DFT results

When RbKC2 (Pmm2) is calculated with HSE06, the relative energy vs. Pmmn ordering is 33.16 meV atom⁻¹. When Mg2SSe (P4/mmm) is calculated with r2SCAN, the relative energy vs. Pmmn ordering is 10.45 meV atom⁻¹. We ran r2SCAN+D3(BJ) on TeSeO4 (C2) (remark: doubtful: it includes the strain energy of another functional's geometry) and found that its relative energy vs. Pmmn ordering is -7.621 meV atom⁻¹.